DFT results

Formula	Space group	Case	Theory	Remark	Result	observed
trigonal ordered In₀.₂₅Ga₀.₇₅S	P3m1	+2% biaxial strain parallel to (0001), zero out-of-plane strain	rev-vdW-DF2	-	harmonic average of the effective mass of holes over crystal directions 0.324 m0; total energy per atom referenced to zero strain 6.177 meV per atom; mean in-plane stress σ∥ (positive = tensile) 2.253 GPa	-
monoclinic AlInN₂O₈	C2	-	SCAN	-	harmonic average of the effective mass of holes over crystal directions 3.443 m0	-
antifluorite Li₂Te	-	at p = 0.5 GPa	r2SCAN+D3(BJ)	-	harmonic average of the effective mass of holes over crystal directions 0.483 m0	-
Lu2GaAlO6	Cm	-	PBE	doubtful	harmonic average of the effective mass of holes over crystal directions 1.199 m0	-
orthorhombic ordered Hf₀.₇₅Zr₀.₂₅O₂	Amm2	-	PBEsol	doubtful	harmonic average of the effective mass of holes over crystal directions 1.278 m0	-
SrAl2SnO6	I-42m	-	LDA	-	harmonic average of the effective mass of holes over crystal directions 1.162 m0	-
orthorhombic ordered GaP₀.₅As₀.₅	Pmn2₁	-2% (001) biaxial strain	mBJ	-	harmonic average of the effective mass of holes over crystal directions 0.252 m0	-
ReS₄V	-	two-dimensional structure, isotropic in-plane strain of +2%	PBEsol	-	harmonic average of the effective mass of holes over crystal directions 2.506 m0; total energy per atom referenced to zero strain 10.43 meV per atom; average in-plane stress σ2D (+ tensile, − compressive) 3.131 N/m	-
monoclinic Al₂Cd₃O₈Sn	Cm	-	PBEsol	doubtful	harmonic average of the effective mass of holes over crystal directions 4.300 m0	-
tetragonal Ba₃O₉Ti₂Zr	P4mm	at p = 20 GPa	r2SCAN	doubtful	harmonic average of the effective mass of holes over crystal directions 1.232 m0	-
rhombohedral AlFeO₃	R32	-	r2SCAN	doubtful	harmonic average of the effective mass of holes over crystal directions 3.571 m0	-
Cd3S2Se	Cm	-	TPSS	-	harmonic average of the effective mass of holes over crystal directions 0.326 m0	-
tetragonal AlO₃Y	I4/mcm	-	PBE	doubtful	harmonic average of the effective mass of holes over crystal directions 0.958 m0	-
rhombohedral CsF₄Lu	R-3m	-	PBEsol	doubtful	harmonic average of the effective mass of holes over crystal directions 4.325 m0	-
zinc blende CdTe	-	-	WC	-	harmonic average of the effective mass of holes over crystal directions 0.131 m0	hole mass 0.63 m_e (zincblende, 300 K)
trigonal Al₂As₃Ga	P3m1	-	PBE	-	harmonic average of the effective mass of holes over crystal directions 0.163 m0	-
Li2TaNbO6	R-3	-	mBJ	-	harmonic average of the effective mass of holes over crystal directions 2.241 m0	-
Sr2ZrPbO6	P4/mmm	-	revPBE	doubtful	harmonic average of the effective mass of holes over crystal directions 0.697 m0	-
hexagonal ordered Sn₁.₅Ge₁.₅N₄	P-6	-	PBE+D3(BJ)	doubtful	harmonic average of the effective mass of holes over crystal directions 2.539 m0	-
monoclinic CdMg₂O₆Zn₃	Cm	-0.5% (001) biaxial strain	PBEsol	doubtful	harmonic average of the effective mass of holes over crystal directions 0.606 m0	-
defect chalcopyrite Ga₂HgS₄	-	uniaxial ε_[001] = +2%, ε⊥ = 0	SCAN	-	harmonic average of the effective mass of holes over crystal directions 0.426 m0	-
trigonal ordered Si₀.₅Sn₀.₅	P3m1	-0.5% (0001) biaxial strain	PBE	doubtful: the gap is so narrow that the bands may be inverted	harmonic average of the effective mass of holes over crystal directions 0.075 m0	-
monoclinic AgGaSeTe	Cc	-2.4% (001) biaxial strain	PW91	-	harmonic average of the effective mass of holes over crystal directions 0.105 m0	-
cubic Al₂O₆ScY	Fm-3m	-	rSCAN	-	harmonic average of the effective mass of holes over crystal directions 0.691 m0	-